{"formula": "Al2B4N5P", "sg": "R3", "xc": "PBEsol", "isotropically averaged refractive index n(λ → ∞)": 2.409}
{"formula": "ordered Mg₀.₅Cd₀.₅O", "sg": "R3̄m, #166", "xc": "PBEsol", "isotropically averaged refractive index n(λ → ∞)": 2.180, "signed birefringence (n_ε − n_ω)": 0.041}
{"formula": "Ca1 Cs2 O2", "sg": "P3̄m1, #164", "xc": "PBEsol", "isotropically averaged refractive index n(λ → ∞)": 2.226}
{"formula": "Ga1 O4 V1", "sg": "Cmcm, #63", "xc": "PBEsol", "isotropically averaged refractive index n(λ → ∞)": 2.108}
{"formula": "Rb2ZnO2", "sg": "I4/mmm", "xc": "PBEsol", "isotropically averaged refractive index n(λ → ∞)": 1.725}
{"formula": "Ag6 F8 Sr1", "sg": "R3̄, #148", "case": "ε_[11̄00] = -1.5%, uniaxial", "xc": "r²SCAN", "remark": "doubtful", "isotropically averaged refractive index n(λ → ∞)": 1.843}
{"formula": "B1 Mg3 N3", "sg": "P6₃/m, #176", "xc": "PBEsol", "isotropically averaged refractive index n(λ → ∞)": 2.304, "signed birefringence (n_ε − n_ω)": -0.284}
{"formula": "As2 Cd1", "sg": "P4₃2₁2, #96", "xc": "r²SCAN", "remark": "doubtful", "isotropically averaged refractive index n(λ → ∞)": 3.273}
{"formula": "Cd1 Cs1 Li1 Te2", "sg": "I4̄m2, #119", "xc": "PBEsol", "isotropically averaged refractive index n(λ → ∞)": 2.485}
{"formula": "YBiO2S", "sg": "P3m1", "xc": "PBEsol", "isotropically averaged refractive index n(λ → ∞)": 2.724, "signed birefringence (n_ε − n_ω)": 0.001}
{"formula": "Ba2SeTe", "sg": "R-3m", "xc": "r²SCAN", "isotropically averaged refractive index n(λ → ∞)": 2.254}
{"formula": "C3 Lu2 N6", "sg": "C2/m, #12", "xc": "PBEsol", "isotropically averaged refractive index n(λ → ∞)": 2.190}